According to r2SCAN ΔSCF, a Cr atom occupying a Zr lattice site in baddeleyite (zirconium(IV) oxide) (charge +2, atom: Zr with 7 O at 1.98 to 2.86 Å, 4.2 Å from the defect) (remark: such values missed their lab check, which had only other elements; metastable, as the same atoms form a lower defect; the ground state's spin is unsure) has a binding-energy shift of the Zr 3d photoemission peak from its position in the defect-free material of 0.27 eV, an initial-state contribution to the Zr 3d core-level shift relative to the perfect crystal of 0.27 eV and a core-hole screening component of the zirconium 3d XPS chemical shift vs. the defect-free crystal of 0.00 eV.
At the r2SCAN ΔSCF on HSE06 geometries level, a Zr atom (bonded to 1 H at 2.03 Å and 6 O at 2.07 to 2.50 Å; bonded to the added H; 1.4 Å into the orthorhombic Hf0.5Zr0.5O2 from the interface) at an O vacancy with added 2 H (charge +2; 0.7 Å into the amorphous SiO2 from the interface) in a stack of orthorhombic Hf0.5Zr0.5O2(100) on amorphous SiO2 (remark: atoms' shifts narrowly missed their lab check; one small model of the interface; the alloy is an ordered stand-in; includes a wider rearrangement of the stack) shows a Zr 3d CLS referenced to the mean line inside the orthorhombic Hf0.5Zr0.5O2 without the defect of 0.75 eV.